Simulation summary

Lu in place of Ga at the 180° domain wall on (21-30) in wurtzite GaN (an IDB* with a kink every 2½ cells, whose step moves those kinks, charge 0, one defect per 87 Å² of wall) was studied in r2SCAN+rVV10, where its shortest Lu bond length at the most stable site at the domain wall equals 2.12 Å, its Bader charge of Lu at its most stable site at the domain wall equals 1.96 e, its shortest bond length of Lu in the energetically favoured domain equals 2.13 Å and its net Bader charge of Lu in the lower-energy domain equals 1.95 e.